First-principles data

When CH3NC(CH3)O(ads) on Ru(0001) is calculated with rev-vdW-DF2, the minimum bond length from adsorbed-species nitrogen to surface ruthenium is 2.28 angstrom, the minimum bond length from adsorbed-species oxygen to surface ruthenium is 2.08 angstrom, the longest C–N bond in the adsorbed species is 1.47 angstrom, the length of the C–C bond in the adsorbed state is 1.50 angstrom and the carbon–oxygen bond length in the adsorbate is 1.27 angstrom.